amorphous InGaZnO4 (cooled at 3 K/ps), O atom (bonded to 2 Ga and 2 Zn; 3.22 Å from the defect) at an O vacancy (charge +2; the missing O was bonded to 2 In, 1 Ga and 1 Zn; nearest metals In at 2.3 Å, Zn at 2.4 Å, In at 2.4 Å, Ga at 2.7 Å and Zn at 3.2 Å)
functional: LAK on r²SCAN geometries
remark: such values missed their lab check; a learned potential made the glass
¹⁷O quadrupolar coupling constant C_Q: 1.86 MHz